orthorhombic Ca3NpSi4 [Pmm2, orthorhombic] by r²SCAN => ρ 4.17 g/cc, signed distance to the hull of all other phases (positive above) 29 meV per atom, E_coh 4.24 eV per atom, DOS at E_F 0.28 per eV per atom